ceria (CeO2), copper on the cerium site, under the most favourable growth conditions for the dopant, Δμ_Cu = -0.47 eV and Δμ_Ce = -8.97 eV relative to the elemental phases by r²SCAN with HSE06 band edges (remark: not checked against measurements) → formation energy with Fermi level at valence band top (charge +4) -1.09 eV, formation energy with Fermi level at valence band top (charge +2) 0.70 eV, formation energy with Fermi level at valence band top (charge +1) 2.34 eV, formation energy with Fermi level at valence band top (charge 0) 3.86 eV, formation energy with Fermi level at valence band top (charge -1) 4.70 eV, formation energy with Fermi level in mid gap 2.88 eV